gaseous CaH2⁺, doublet, rearranged, cation of: calcium dihydride
functional: ωB97X-D3(BJ)
shortest d(Ca–H): 2.829 Å
θ_H-Ca-H: 15 degrees